Computed values

Rb3RhClF5 [Cm, monoclinic] by r²SCAN+SOC (remark: doubtful) -> mean electron effective mass 4.94 m_e
Ta2MoO8 [Cmm2, orthorhombic], strained +6.75% in shear between [010] and [001] by DFT-PBEsol (remark: doubtful: the cells may differ in a second way, such as a distortion that only some of them made, so their differences needn't come from the stated change) -> mean electron effective mass 0.67 m_e
Si3GeC2 [Cmc21, orthorhombic], +1% [100] uniaxial strain, lateral dimensions fixed by GLLB-SC -> mean electron effective mass 0.33 m_e
LaInCdTeSe2 [Pm] by DFT-PBEsol -> mean electron effective mass 0.27 m_e
Cs2MnF6 [P-3m1], +2% biaxial strain in the (0001) plane by DFT (LDA) (remark: doubtful) -> mean electron effective mass 7.39 m_e
GaBN2 [P-6m2, hexagonal], pressure: 3 GPa by TASK -> mean electron effective mass 0.59 m_e
MgNbFeAl [F-43m, cubic] by N12 -> mean electron effective mass 0.35 m_e
AgYIn2I6 [R3, rhombohedral] by r²SCAN-L -> mean electron effective mass 0.81 m_e
C18H8N4O2 [C2/m, monoclinic], pressure: 2 GPa by DFT-r2SCAN (remark: doubtful) -> mean electron effective mass 1.30 m_e
BiSbSe3 [Cm] by DFT-r2SCAN (remark: doubtful) -> mean electron effective mass 0.16 m_e
Mg2Cd4Se4TeS [Cm, monoclinic] by M06-SX -> mean electron effective mass 0.15 m_e
BeCu2GeS4 [Ama2, orthorhombic] by DFT-r2SCAN -> mean electron effective mass 0.40 m_e
FrRbMnF5 [Pmmm] by DFT-PBEsol (remark: doubtful) -> mean electron effective mass 8.29 m_e
BaSrTiS4 [P21/m] by DFT-r2SCAN -> mean electron effective mass 1.29 m_e
Ca3Bi3As2PS3 [Cm, monoclinic] by DFT-r2SCAN -> mean electron effective mass 0.56 m_e
Rb3TaTe4 [I-43m, cubic] by SCAN -> mean electron effective mass 0.82 m_e
MgScNO [Pbcm, orthorhombic], pressure: 6 GPa by DFT-PBEsol -> mean electron effective mass 0.59 m_e
NaCd2AlTe4 [I-42m] by DFT-HSE06 -> mean electron effective mass 0.15 m_e
TlCdCrBr6 [P312, trigonal] by vdW-DF2 -> mean electron effective mass 0.94 m_e
TlZnI3 [C2/m, monoclinic] by vdW-DF -> mean electron effective mass 0.41 m_e
C6Br6 [P21/c, monoclinic], (100) in-plane biaxial strain of +1.5%, no out-of-plane cell relaxation by r²SCAN+D3(BJ) -> mean electron effective mass 0.62 m_e
K3Na2AuO2Te [P-4m2, tetragonal], -2% (001) biaxial strain by DFT (LDA) -> mean electron effective mass 1.06 m_e
C5H4O3 [P21/c, monoclinic], pressure: 2 GPa by r²SCAN+D3(BJ) -> mean electron effective mass 2.48 m_e
Sc3Y2Ga2N7 [R3m, rhombohedral], pressure: 6 GPa by DFT-PBEsol (remark: doubtful: the gap is so narrow that the bands may be inverted) -> mean electron effective mass 0.32 m_e